Calculated properties

Cs2MgMnF6 in P4/mmm by RS-DDH → magnetic moment 0.50 Bohr magnetons per atom